First-principles data

DFT-PBEsol gives the K$_{\mathrm{In}}$ defect in bixbyite In$_2$O$_3$ (In position of site symmetry S$_6$, defect charge -2) (remark: rough, as an atom is too loosely held to be harmonic) an on-site force constant of K (softest direction) of 3.2 eV/Å², an on-site force constant of K (intermediate direction) of 8.7 eV/Å² and an on-site force constant of K (stiffest direction) of 8.7 eV/Å².
r2SCAN+rVV10 gives a single Ti adatom on suspended graphene with one C vacancy, biaxially stretched by 6% (at the relaxed adatom position) a Bader charge of Ti of 1.67 e, a Hirshfeld moment of Ti of 0.00 μB, a net spin moment of 0 μB and a shortest Ti-C distance of 1.95 Å.
scalar-relativistic MP2 gives an isolated pair of neutral F and Lu atoms (lowest electronic state found, head-on collision, by centre-of-mass energy) (remark: not checked against measurements) a distance of closest approach (at 1 eV) of 1.384 Å, a distance of closest approach (at 3 eV) of 1.348 Å, a distance of closest approach (at 10 eV) of 1.254 Å, a distance of closest approach (at 30 eV) of 1.099 Å, a distance of closest approach (at 100 eV) of 0.879 Å and a distance of closest approach (at 300 eV) of 0.685 Å.
CCSD(T) with measured sublimation enthalpies predicts that the reaction Ru(CH2CHCHCH2)(PhEt)(g) + 24 H2O(g) → Ru(s) + 12 CO2(g) + 32 H2(g) (PhEt: ethylbenzene) has a reaction enthalpy at 298 K of 9.90 eV.
transition-state theory on optB88-vdW//r2SCAN+rVV10 gives the reaction Ru(tmm)(CO)3 → Ru(tmm)(CO)2* + CO (Ru(tmm)(CO)3 = tricarbonyl(trimethylenemethane)ruthenium) at a full inhibitor layer of butanoic acid (bound by nPrCOOH + OH* → C4H7O2* + H2O; 3.4 per nm²) on OH-terminated amorphous SiO$_2$ (4.1 OH nm⁻²) (cell footprint 1.45 nm², gas pressure set to 10 Pa) (remark: not checked against measurements; an unconfirmed saddle; one patch of a glass that a learned potential made; the separated products may be too high; the slab has a lower form; with estimated vibrations) a log10 of the net rate per site in s⁻¹, ignoring competing reactions (150 °C) of -14.6, a log10 of the net rate per site in s⁻¹, ignoring competing reactions (250 °C) of -12.0 and a log10 of the net rate per site in s⁻¹, ignoring competing reactions (350 °C) of -10.2.
ωB97M-V//ωB97X-D3(BJ) predicts that the reactant complex of the gas-phase reaction Si(OCH3)3(CH2CH2CH3) + SiH(OSiH3)3 → SiH(OCH3)2(CH2CH2CH3) + Si(OCH3)(OSiH3)3 (singlet; second reactant: a molecular model of a hydride; surface modeled: silica) (remark: not checked against measurements) has an enthalpy at 298 K relative to the separated reactants of -36.6 kJ/mol.
LAK on r2SCAN geometries gives a Ga atom (neighbours O at 1.85, 1.91, 1.96, 1.98 and 2.00 Å; nearest metal Zn at 2.95 Å; 2.64 Å from the defect) at interstitial H (charge +1; as a hydroxyl; nearest metals Zn at 2.4 Å, In at 2.5 Å, Ga at 2.6 Å, Ga at 2.9 Å and In at 2.9 Å) in amorphous InGaZnO_x (In/Ga/Zn molar ratio 3/1/2) (remark: such values missed their lab check; a learned potential made the glass; includes a lasting rearrangement of the glass; the sign means little, as η is near 1) a quadrupole coupling C_Q of ⁷¹Ga of 8.3 MHz and a field-gradient asymmetry η of 0.99.
ωB97M-V//ωB97X-D3(BJ) predicts that dissociative electron attachment to gas-phase GeH$_2$(NH$_2$) forming NH$_2$⁻ and GeH$_2$ (remark: not checked against measurements) has a thermochemical threshold energy at 0 K of 1.81 eV.
ωB97M-V//ωB97X-D3(BJ) predicts that gaseous CuCl(CO) (name: carbonylchlorocopper) has a C 2p share of the extra electron's orbital in the relaxed anion of 60 %, a O 2p share of the extra electron's orbital in the relaxed anion of 22 %, a share of the extra electron's orbital in the relaxed anion that lies outside the free atoms' occupied shells of 8 % and a root-mean-square radius of the extra electron's orbital in the relaxed anion of 1.8 Å.
ωB97M-V//PBE0-D3(BJ) predicts that the gas-phase reaction AlH(CH3)I → Al(CH3) + HI (remark: this method missed its lab check on main-group barriers) has an activation enthalpy at 298 K (one step) of 259.2 kJ/mol.
ωB97M-V//ωB97X-D3(BJ) predicts that the gas-phase EI fragmentation SnH$_3$Br + e⁻ → [SnH$_3$]⁺ + Br + 2e⁻ (remark: not checked against measurements) has a thermochemical threshold energy at 0 K of 10.89 eV.
ωB97M-V/SMD//B3LYP-D4 predicts that the B-O bond-breaking reaction of water with the borosilicate glass model B(OH)F-OSi(OH)$_3$ in aqueous solution (3 additional explicit water molecules, pure water, associative mechanism) (remark: this method missed its lab check) has a Gibbs energy of the reactant complex relative to the separated reactants (25 °C) of 7.7 kJ/mol, a Gibbs energy of the first transition state relative to the separated reactants (B-O forms, 25 °C) of 19.2 kJ/mol, a Gibbs energy of the first intermediate relative to the separated reactants (adduct, 25 °C) of 2.6 kJ/mol, a Gibbs energy of the second intermediate relative to the separated reactants (adduct, 25 °C) of 12.6 kJ/mol, a Gibbs energy of the third intermediate relative to the separated reactants (adduct, 25 °C) of 23.2 kJ/mol and a Gibbs energy of the fourth transition state relative to the separated reactants (B-O breaks, 25 °C) of 29.0 kJ/mol.